Computed values

formula; system; theory; remark; result
gas-phase reaction Zr(tBu)(NMe2)3 → ZrH(NMe2)3 + Me2C=CH2; -; ωB97M(2)//PBE0-D3(BJ); not checked against measurements; reaction enthalpy at 298 K 88.6 kJ/mol
the gas-phase reaction Hf(OtBu)4 → Hf(OH)(OtBu)3 + Me2C=CH2; -; ωB97M-V//PBE0-D3(BJ); not checked against measurements; "reaction enthalpy at 298 K 72.7 kJ/mol; Gibbs energy of reaction at 298 K and 1 bar 20 kJ/mol; Gibbs energy of reaction at 500 K and 1 bar -19 kJ/mol; Gibbs energy of reaction at 700 K and 1 bar -58 kJ/mol"
gas-phase reaction Si(CH3)2(N(CH3)2)2 + C6H5OH → Si(CH3)2(OC6H5)(N(CH3)2) + HN(CH3)2; "second reactant: a molecular model of a phenolic hydroxyl; surface modeled: an oxidised carbon mask, or a resist"; r2SCAN-D4//ωB97X-D3(BJ); not checked against measurements; reaction enthalpy at 298 K -50.1 kJ/mol
gas-phase reaction Ir(iPr-amd)(CO)2 + NH3 → Ir(NH2)(CO)2 + HiPr-amd; iPr-amd: N,N'-diisopropylacetamidinato; r2SCAN-D4//PBE0-D3(BJ); not checked against measurements; reaction enthalpy at 298 K 122.6 kJ/mol